r²SCAN predicts that the vacancy-H pair (V_C–Hᵢ) in 4H-silicon carbide (in its lowest form at each charge) (remark: not checked against measurements) has a defect relaxation volume in charge state +3 at E_F = E_VBM of 3.6 Å^3, a relaxation volume ΔV_rel of the +3 charge state, Fermi energy at the conduction band edge of 4.7 Å^3, a change in formation energy per unit tensile biaxial strain in the (001) plane for charge state +3 with the Fermi level at the valence band maximum of -171 meV/%, a rate of change of the formation energy with uniaxial-stress tensile strain along [100], q = +3, Fermi energy at the valence band edge, lowest value over orientations of -78 meV/% and a maximum strain derivative of the defect formation energy over orientations, uniaxial tension along [100], charge state +3, Fermi level at the VBM of -63 meV/%. GGA-PBEsol gives the open ledge with line direction [112̄] on the (111)-oriented surface of scandium trialuminide (Al₃Sc) (L12 structure, unreconstructed, one layer high, from the vicinal (132) surface with terraces 5.8 Å wide, second lowest-energy edge termination in PBEsol at midway chemical potentials, whose least coordinated atom is Al with 6 neighbours, with 0.33 fewer Sc atoms per period than the crystal and its terraces would have, for the Al atom with 8 neighbours within 3.46 Å) an outward displacement from the bulk position normal to the vicinal surface of -0.03 Å and a mean signed deviation of bond lengths from their bulk values of -1.3 %. LDA predicts that wurtzite-structure AlN containing 8.33 at.% magnesium and 8.33 at.% titanium relative to total cations ((0001) film at 0% biaxial strain, one quasi-random Al40Mg4Ti4N48 cell, single domain) (remark: the same calculation in r2SCAN+rVV10 missed its lab check) has a d33,f (clamped film, out-of-plane) of 6.83 pm/V. r2SCAN+rVV10 predicts that Si substituting for Hf at the 180° domain wall on (010) in ferroelectric orthorhombic (Pca2_1) HfO₂ (with the tetragonal pattern kept and the polar layers in register, at -1% biaxial strain across the polar axis, charge 0, defect at (0, 0, 0) of the non-polar parent's cell, one defect per 53 Å² of wall) (remark: not checked against measurements; the wall slides freely from some places; the wall is held partway through a step, so it depends on the defects' spacing) has a trapping energy of the defect at the domain wall, positive if attractive of 0.795 eV. r2SCAN+rVV10 gives the reaction O-H* + Ru(dmpd)2 → O-Ru(dmpd)* + Hdmpd (Ru(dmpd)2 = bis(2,4-dimethylpentadienyl)ruthenium) on non-crystalline SiO₂ with 4.1 surface OH groups per square nanometer (1.45 nm² cell) (remark: not checked against measurements; one patch of a glass that a learned potential made; the slab has a lower form) a ΔE_rxn (separated reactants → adsorbed products) of -0.74 eV, a reaction energy between isolated reactants and isolated products of 0.94 eV, a reaction energy between isolated reactants and isolated products, surface annealed of 0.83 eV and a by-product desorption energy of 1.68 eV. BEEF-vdW on rescaled rev-vdW-DF2 geometries gives O_Pd in Pd(100) (site depth 3.9 Å) (O relaxes off the site) (remark: the same calculation in rev-vdW-DF2 missed its lab check on pure metals) a substitution energy of O for Pd (O referenced to gas-phase H₂O minus H₂, Pd to solid Pd) of 3.29 eV. ωB97M-V//ωB97X-D3(BJ) predicts that the gas-phase ligand exchange Al(CH3CH(CH3)O)(CH3)2 + BH3 → AlH(CH3)2 + BH2OCH(CH3)2 (remark: not checked against measurements) has an enthalpy of reaction at 298 K of -15.3 kJ/mol, a Gibbs free energy of reaction at 100 °C and 1 bar of -19.0 kJ/mol, a Gibbs free energy of reaction at 200 °C and 1 bar of -20.4 kJ/mol, a Gibbs free energy of reaction at 300 °C and 1 bar of -21.9 kJ/mol and a Gibbs free energy of reaction at 400 °C and 1 bar of -23.4 kJ/mol. r2SCAN on HSE06 geometries predicts that the vacancy-H pair (V_B–Hᵢ) in h-boron nitride (at the measured lattice, charge 0, spin 1, about C2v symmetry, nucleus: B with 3 N at 1.40 to 1.45 Å, 1.4 Å from the atom with the most spin, mean of 2 alike, the higher in isotropic coupling's size of 2 such) has an e²qQ/h for ¹¹B of 3.51 MHz and a local spin population from Voronoi analysis of 0.001 electrons. transition-state theory on ωB97M-V//r2SCAN+rVV10 predicts that the etch step *Zr + *OH + HCl(g) → *Zr-Cl + H2O(g) (HCl turning OH into H2O; once the site has reacted with 1 HCl) on clean (1̄11) facet of m-ZrO₂ (1.33 nm² cell) (remark: not checked against measurements; the products lie above the transition state) has a log10 k (k in s⁻¹) at 25 °C, starting from the adsorbed state of 11.4, a log10 k (k in s⁻¹) at 250 °C, starting from the adsorbed state of 11.9 and a log10 k (k in s⁻¹) at 600 °C, starting from the adsorbed state of 12.1. RPBE ΔSCF on r2SCAN+rVV10 geometries predicts that a Cl atom (bonded to 3 Ru of the surface) of reacted SOCl2 (split into OS (on Ru) and 2 × Cl (on Ru)) on Ru(0001), with a quarter layer of O in hcp hollows (2×2) (coverage 0.99 per nm²) (remark: other products may be lower) has a Cl 2p3/2 BE (vs. E_F, one-point calibration to experiment) of 198.50 eV. HSE06 (relaxed in HSE06) predicts that O interstitial in 2:1:2 (In:Ga:Zn) amorphous In-Ga-Zn oxide (at a site where it rests at charge 0 as a peroxide ion, with O bonded to Zn at 2.10 Å, In at 2.20 Å, In at 2.21 Å, and O bonded to In at 2.28 Å, In at 2.41 Å, In at 2.51 Å, Fermi level at the conduction band minimum, against ½O2) (remark: a learned potential made the glass; not checked against measurements, and a related check on crystals missed; one site in one model) has a defect formation energy, q = 0 of 0.93 eV, a defect formation energy, q = -1 of 0.40 eV and a defect formation energy, q = -2 of -0.90 eV. RPBE//rev-vdW-DF2 predicts that CHCCHCHCHC* → CHCCH* + CHCHC* on Si-terminated IrSi(011) (lattice parameters b < a < c) (remark: not checked against measurements) has an energy change of the surface reaction, each species adsorbed on its own of 0.34 eV. ωB97X-D3(BJ) gives gaseous HfF2(OH)2 (name: difluorodihydroxohafnium) a Hirshfeld partial charge on hafnium of 0.96 e, a charge on each fluorine atom by Hirshfeld partitioning of -0.29 e and a sum of the O and H Hirshfeld charges in each hydroxo ligand of -0.19 e. LDA gives Y-doped wurtzite Al₀.₇₅Sc₀.₂₅N with Y on 16.7% of cation sites ((0001) film at +2% biaxial strain, one quasi-random Al28Sc12Y8N48 cell) (remark: the same calculation in r2SCAN+rVV10 missed its lab check) a basal-plane high-frequency permittivity ε_∞,11, 3 ∥ c of 5.74 and a high-frequency relative permittivity ε_∞ along c of 6.04. GGA-PBEsol gives randomly placed Ti vacancies in TiSi2 in Cmcm (3.0 per 100 lattice sites, or 9% of the Ti sites) an RMS atomic displacement from lattice sites of 0.08 Å and a largest principal strain against the perfect crystal at equal volume (in any cell, uncertain by up to 2 points) of 0.4 %. PBE0-D3(BJ) on r2SCAN+rVV10 geometries gives the reaction Si-O + H2O → Si-OH + H-O of one molecule with one Si-O bond in a-SiO₂ (1 OH per 6 Si, Si₃₆O₇₅H₆ supercell) (at one 1.62 Å bond picked as typical, with the attacked Si bonded to 4 O, and the leaving O to 2 Si at an angle of 131° to the bond) (remark: barely checked against measurements; the glass is a bond-switching model; probably about 0.2 eV too low, to judge by coupled cluster on molecules) an E_TS (vs. free gas + empty glass) of 1.27 eV and an energy barrier relative to the most stable pre-reaction complex at the bond of 1.45 eV.